v2-sregTM gives YNi2B2 (Fddd) a density of electronic states g(E) within roughly 0.2 eV on either side of the Fermi level of 0.546 states/eV per atom. PBE0-1/3 gives rhombohedral YSiO (R-3m, No. 166) a calculated minimum direct energy gap of 2.579 eV and a median of the energy distribution of optical transitions of 5.739 eV. rev-vdW-DF2 gives rhombohedral PtSnTiS6 (R3, No. 146) a calculated minimum direct energy gap of 0.839 eV. DFT-HSE06 predicts that trigonal HfInNaF6 (P312, No. 149) (+3% biaxial strain in the (10-10) plane) has a calculated VBM–CBM gap of 5.7 eV.